DFT results

crystal & case & theory & remark & result \\
\hline
an isolated pair of neutral O and Au atoms & lowest electronic state found, relative to the separate atoms & scalar-relativistic CCSD(T) & not checked against measurements & E_int at R = 0.2 Å 9863.8 eV; E_int at R = 0.25 Å 6106.2 eV; E_int at R = 0.3 Å 3951.8 eV; E_int at R = 0.35 Å 2644.6 eV; E_int at R = 0.4 Å 1839.6 eV; E_int at R = 0.45 Å 1319.9 eV \\
beryllium–palladium neutral-atom pair in isolation & lowest electronic state found, relative to the separate atoms & scalar-relativistic LDA & not checked against measurements & E_int at R = 0.125 Å 8468.8 eV; E_int at R = 0.15 Å 6135.7 eV; E_int at R = 0.2 Å 3617.7 eV; E_int at R = 0.25 Å 2331.9 eV; E_int at R = 0.3 Å 1549.9 eV; E_int at R = 0.35 Å 1055.4 eV \\
arsenic–platinum neutral-atom pair in isolation & lowest electronic state found, relative to the separate atoms & scalar-relativistic ωB97M-V & not checked against measurements & E_int at R = 0.8 Å 532.4 eV; E_int at R = 0.9 Å 327.6 eV; E_int at R = 1 Å 204.5 eV \\
lithium–selenium neutral-atom pair in isolation & lowest electronic state found, relative to the separate atoms & scalar-relativistic ωB97M-V & not checked against measurements & E_int at R = 1.4 Å 3.443 eV; E_int at R = 1.5 Å 1.440 eV; E_int at R = 1.6 Å 0.044 eV; E_int at R = 1.8 Å -1.721 eV; E_int at R = 2 Å -2.665 eV \\
an isolated pair of neutral Se and Ir atoms & lowest electronic state found, relative to the separate atoms & scalar-relativistic Hartree-Fock & not checked against measurements & E_int at R = 0.8 Å 543.3 eV; E_int at R = 0.9 Å 336.0 eV; E_int at R = 1 Å 210.9 eV \\
an isolated pair of neutral Li and Na atoms & lowest electronic state found, relative to the separate atoms & scalar-relativistic ωB97M-V & not checked against measurements & E_int at R = 0.25 Å 533.6 eV; E_int at R = 0.3 Å 368.0 eV; E_int at R = 0.35 Å 269.9 eV; E_int at R = 0.4 Å 208.1 eV; E_int at R = 0.45 Å 164.3 eV; E_int at R = 0.5 Å 129.3 eV \\
manganese–xenon neutral-atom pair in isolation & lowest electronic state found, relative to the separate atoms & scalar-relativistic LDA & not checked against measurements & E_int at R = 2.2 Å 1.429 eV; E_int at R = 2.4 Å 0.668 eV; E_int at R = 2.6 Å 0.319 eV; E_int at R = 2.8 Å 0.142 eV; E_int at R = 3 Å 0.042 eV; E_int at R = 3.25 Å -0.026 eV \\
boron–gallium neutral-atom pair in isolation & lowest electronic state found, relative to the separate atoms & scalar-relativistic LDA & not checked against measurements & E_int at R = 1.4 Å 2.326 eV; E_int at R = 1.5 Å 0.204 eV; E_int at R = 1.6 Å -1.158 eV; E_int at R = 1.8 Å -2.452 eV \\
zirconium–lead neutral-atom pair in isolation & lowest electronic state found, relative to the separate atoms & scalar-relativistic MP2 & not checked against measurements; lacks spin-orbit coupling, which matters here & E_int at R = 2 Å 3.623 eV; E_int at R = 2.2 Å -0.201 eV; E_int at R = 2.4 Å -1.035 eV \\
manganese–platinum neutral-atom pair in isolation & lowest electronic state found, relative to the separate atoms & scalar-relativistic Hartree-Fock & not checked against measurements & E_int at R = 0.7 Å 731.4 eV; E_int at R = 0.8 Å 417.2 eV; E_int at R = 0.9 Å 247.8 eV \\
an isolated pair of neutral S and Cs atoms & lowest electronic state found, relative to the separate atoms & scalar-relativistic CCSD(T) & not checked against measurements & E_int at R = 0.4 Å 2880.6 eV; E_int at R = 0.45 Å 2098.0 eV; E_int at R = 0.5 Å 1577.9 eV; E_int at R = 0.6 Å 936.5 eV; E_int at R = 0.7 Å 567.8 eV; E_int at R = 0.8 Å 365.1 eV \\
an isolated pair of neutral C and Ne atoms & lowest electronic state found, relative to the separate atoms & scalar-relativistic PBE0 & not checked against measurements & E_int at R = 1.3 Å 3.292 eV; E_int at R = 1.4 Å 2.277 eV; E_int at R = 1.5 Å 1.575 eV; E_int at R = 1.6 Å 1.081 eV; E_int at R = 1.8 Å 0.493 eV; E_int at R = 2 Å 0.212 eV \\
hydrogen–helium neutral-atom pair in isolation & lowest electronic state found, relative to the separate atoms & scalar-relativistic PBE0 & not checked against measurements & E_int at R = 0.05 Å 468.8 eV; E_int at R = 0.07 Å 306.9 eV; E_int at R = 0.1 Å 188.1 eV; E_int at R = 0.125 Å 134.6 eV; E_int at R = 0.15 Å 100.3 eV; E_int at R = 0.2 Å 60.43 eV \\
system of two uncharged Sr atoms in free space & lowest electronic state found, relative to the separate atoms & scalar-relativistic r²SCAN & not checked against measurements & E_int at R = 1.3 Å 69.66 eV; E_int at R = 1.4 Å 49.52 eV; E_int at R = 1.5 Å 35.70 eV; E_int at R = 1.6 Å 25.87 eV; E_int at R = 1.8 Å 13.90 eV; E_int at R = 2 Å 7.692 eV \\
xenon–barium neutral-atom pair in isolation & lowest electronic state found, relative to the separate atoms & scalar-relativistic PBE0 & not checked against measurements & E_int at R = 0.35 Å 10629.9 eV; E_int at R = 0.4 Å 7362.6 eV; E_int at R = 0.45 Å 5268.9 eV; E_int at R = 0.5 Å 3832.9 eV; E_int at R = 0.6 Å 2106.4 eV; E_int at R = 0.7 Å 1285.5 eV \\
an isolated pair of neutral H and Mn atoms & lowest electronic state found, relative to the separate atoms & scalar-relativistic CCSD(T) & not checked against measurements & E_int at R = 0.6 Å 35.87 eV; E_int at R = 0.7 Å 20.92 eV; E_int at R = 0.8 Å 12.37 eV; E_int at R = 0.9 Å 7.141 eV; E_int at R = 1 Å 3.853 eV \\